Computed values

formula; space group; theory; remark; result
V2SiO5; I4_1/amd; r²SCAN; -; "elongation of the equilibrium shape 1; flatness of the equilibrium shape 1.15; mean surface energy of the equilibrium shape 1.54 J/m²; formation energy of a 5 nm particle -2.644 eV per atom; share of the equilibrium shape on {001} 19.3 %"
rutile-type tantalum(IV) oxide; -; r²SCAN; -; "elongation of the equilibrium shape 1; flatness of the equilibrium shape 1.13; mean surface energy of the equilibrium shape 1.302 J/m²; formation energy of a 5 nm particle -2.689 eV per atom; sphericity of the equilibrium shape 0.97"
In6ReO12; R-3; r²SCAN; -; elongation of the equilibrium shape 1.07
defect chalcopyrite cadmium selenogallate; I-4; r²SCAN+rVV10; -; "elongation of the equilibrium shape 1.07; flatness of the equilibrium shape 1; share of the equilibrium shape on its main form of face 38 %; mean surface energy of the equilibrium shape 0.62 J/m²; formation energy of a 5 nm particle -0.609 eV per atom; sphericity of the equilibrium shape 0.95"
RuAsTe; P2_1/c; r²SCAN+rVV10; -; "elongation of the equilibrium shape 1.01; flatness of the equilibrium shape 1.184; share of the equilibrium shape on its main form of face 28 %; mean surface energy of the equilibrium shape 1.36 J/m²; formation energy of a 5 nm particle -0.272 eV per atom; sphericity of the equilibrium shape 0.92"
Sc4GeSe3; I4/mmm; r²SCAN; -; "elongation of the equilibrium shape 1.05; flatness of the equilibrium shape 1; mean surface energy of the equilibrium shape 0.63 J/m²; formation energy of a 5 nm particle -1.545 eV per atom; sphericity of the equilibrium shape 0.81"
Zr2Mo3Co; P63/mmc; r²SCAN; -; "elongation of the equilibrium shape 1.02; flatness of the equilibrium shape 1; share of the equilibrium shape on its main form of face 21.6 %; mean surface energy of the equilibrium shape 2.55 J/m²; formation energy of a 5 nm particle 0.239 eV per atom; sphericity of the equilibrium shape 0.99"
Sr3NbO6; P2_1/c; r²SCAN; -; "elongation of the equilibrium shape 1.14; flatness of the equilibrium shape 1.01; share of the equilibrium shape on its main form of face 25 %; mean surface energy of the equilibrium shape 0.552 J/m²; formation energy of a 5 nm particle -2.839 eV per atom"
RbLiSe; P4/nmm; r²SCAN+rVV10; -; "elongation of the equilibrium shape 1; flatness of the equilibrium shape 1.88; share of the equilibrium shape on its main form of face 41 %; mean surface energy of the equilibrium shape 0.35 J/m²; formation energy of a 5 nm particle -1.316 eV per atom; sphericity of the equilibrium shape 0.871"
La2YNi; Pnma; r²SCAN; -; "elongation of the equilibrium shape 1.08; flatness of the equilibrium shape 1; share of the equilibrium shape on its main form of face 19 %; mean surface energy of the equilibrium shape 0.88 J/m²; formation energy of a 5 nm particle 0.039 eV per atom; sphericity of the equilibrium shape 0.97"
titanium diantimonide (TiSb2); I4/mcm; r²SCAN; -; "elongation of the equilibrium shape 1; flatness of the equilibrium shape 1.15; share of the equilibrium shape on its main form of face 35 %; mean surface energy of the equilibrium shape 0.90 J/m²; formation energy of a 5 nm particle -0.266 eV per atom; sphericity of the equilibrium shape 0.97"
Sc5PS4; Immm; r²SCAN+rVV10; -; "elongation of the equilibrium shape 1; flatness of the equilibrium shape 1.001; mean surface energy of the equilibrium shape 0.87 J/m²; formation energy of a 5 nm particle -1.949 eV per atom; sphericity of the equilibrium shape 0.81"
Zr2TcCu; Fm-3m; r²SCAN; -; "elongation of the equilibrium shape 1; flatness of the equilibrium shape 1; share of the equilibrium shape on its main form of face 47 %; mean surface energy of the equilibrium shape 1.939 J/m²; formation energy of a 5 nm particle -0.027 eV per atom; sphericity of the equilibrium shape 0.96"
Lu3SnO; Pm-3m; r²SCAN; -; "elongation of the equilibrium shape 1; flatness of the equilibrium shape 1; share of the equilibrium shape on its main form of face 66 %; mean surface energy of the equilibrium shape 0.745 J/m²; formation energy of a 5 nm particle -1.311 eV per atom; sphericity of the equilibrium shape 0.93"
In4As3Te; I-42m; r²SCAN+rVV10; -; "elongation of the equilibrium shape 1.12; flatness of the equilibrium shape 1; share of the equilibrium shape on its main form of face 37 %; mean surface energy of the equilibrium shape 0.43 J/m²; formation energy of a 5 nm particle -0.165 eV per atom; sphericity of the equilibrium shape 0.94"
SbTe2Se6; C2/m; r²SCAN+rVV10; -; "elongation of the equilibrium shape 1.09; flatness of the equilibrium shape 1.87; share of the equilibrium shape on its main form of face 44 %; mean surface energy of the equilibrium shape 0.27 J/m²; formation energy of a 5 nm particle 0.012 eV per atom; sphericity of the equilibrium shape 0.82"
In2Te; P-3m1; r²SCAN+rVV10; -; "elongation of the equilibrium shape 1.01; flatness of the equilibrium shape 1; share of the equilibrium shape on its main form of face 30 %; mean surface energy of the equilibrium shape 0.395 J/m²; formation energy of a 5 nm particle -0.175 eV per atom; sphericity of the equilibrium shape 0.95"
PdSbO4; I4_1md; r²SCAN; -; "elongation of the equilibrium shape 1.61; flatness of the equilibrium shape 1; share of the equilibrium shape on its main form of face 57 %; mean surface energy of the equilibrium shape 1.071 J/m²; formation energy of a 5 nm particle -0.947 eV per atom; sphericity of the equilibrium shape 0.88"
ZnSb2O6; P42/mnm; r²SCAN+rVV10; -; "elongation of the equilibrium shape 1.24; flatness of the equilibrium shape 1; share of the equilibrium shape on its main form of face 29 %; mean surface energy of the equilibrium shape 1.65 J/m²; formation energy of a 5 nm particle -1.527 eV per atom; sphericity of the equilibrium shape 0.948"
strontium monoaluminate (SrAl2O4); C2; r²SCAN+rVV10; -; "elongation of the equilibrium shape 1.09; flatness of the equilibrium shape 1.024; mean surface energy of the equilibrium shape 1.59 J/m²"
CrB-type vanadium monoboride; Cmcm; r²SCAN; -; "elongation of the equilibrium shape 1.05; flatness of the equilibrium shape 1.03; share of the equilibrium shape on its main form of face 53.4 %; mean surface energy of the equilibrium shape 3.77 J/m²; formation energy of a 5 nm particle -0.647 eV per atom; sphericity of the equilibrium shape 0.93"
Na3Sr4Al5; P6_3/mmc; r²SCAN+rVV10; with most of the surface rearranged; "elongation of the equilibrium shape 1; flatness of the equilibrium shape 1.92; share of the equilibrium shape on its main form of face 48 %; mean surface energy of the equilibrium shape 0.44 J/m²; formation energy of a 5 nm particle -0.022 eV per atom; sphericity of the equilibrium shape 0.85"
SrMo6Te6; P-6; r²SCAN+rVV10; -; "elongation of the equilibrium shape 2.99; flatness of the equilibrium shape 1; mean surface energy of the equilibrium shape 0.49 J/m²; formation energy of a 5 nm particle -0.415 eV per atom; sphericity of the equilibrium shape 0.83"
zeta-Cu10Sn3; P6_3/m; r²SCAN+rVV10; -; "elongation of the equilibrium shape 1.03; flatness of the equilibrium shape 1; share of the equilibrium shape on its main form of face 34 %; mean surface energy of the equilibrium shape 1.37 J/m²; formation energy of a 5 nm particle 0.158 eV per atom; sphericity of the equilibrium shape 0.96"
SrPd3Cu2; P6/mmm; r²SCAN; -; "elongation of the equilibrium shape 1.15; flatness of the equilibrium shape 1; share of the equilibrium shape on its main form of face 26 %; mean surface energy of the equilibrium shape 1.37 J/m²; formation energy of a 5 nm particle -0.208 eV per atom; sphericity of the equilibrium shape 0.98"
LuScO2; R-3m; r²SCAN; -; "elongation of the equilibrium shape 1.28; flatness of the equilibrium shape 1; share of the equilibrium shape on its main form of face 73 %; mean surface energy of the equilibrium shape 1.06 J/m²; formation energy of a 5 nm particle -2.993 eV per atom; sphericity of the equilibrium shape 0.87"
Rb2Zn5As4; Cmcm; r²SCAN+rVV10; -; "elongation of the equilibrium shape 1.03; flatness of the equilibrium shape 1.11; mean surface energy of the equilibrium shape 0.59 J/m²; formation energy of a 5 nm particle -0.340 eV per atom; sphericity of the equilibrium shape 0.95"
LaGe3; Cmcm; r²SCAN+rVV10; with most of the surface rearranged; "elongation of the equilibrium shape 1.49; flatness of the equilibrium shape 1; share of the equilibrium shape on its main form of face 55 %; mean surface energy of the equilibrium shape 0.822 J/m²; formation energy of a 5 nm particle -0.361 eV per atom; sphericity of the equilibrium shape 0.90"
MnPt4Zn3; I4/mmm; r²SCAN; -; "elongation of the equilibrium shape 1; flatness of the equilibrium shape 1.09; mean surface energy of the equilibrium shape 1.61 J/m²; formation energy of a 5 nm particle -0.475 eV per atom"
SrSi4O9; P-6c2; r²SCAN; with most of the surface rearranged; "elongation of the equilibrium shape 1; mean surface energy of the equilibrium shape 1.355 J/m²; formation energy of a 5 nm particle -2.943 eV per atom"
CsNiCl3-type cesium cadmium tribromide; -; r²SCAN+rVV10; -; "elongation of the equilibrium shape 1.76; flatness of the equilibrium shape 1; share of the equilibrium shape on its main form of face 62 %; mean surface energy of the equilibrium shape 0.21 J/m²; formation energy of a 5 nm particle -1.438 eV per atom; sphericity of the equilibrium shape 0.89"
PbYCuS3; Pnma; r²SCAN; -; "elongation of the equilibrium shape 1.05; flatness of the equilibrium shape 1.96; share of the equilibrium shape on its main form of face 35 %; mean surface energy of the equilibrium shape 0.444 J/m²; formation energy of a 5 nm particle -1.221 eV per atom; sphericity of the equilibrium shape 0.84"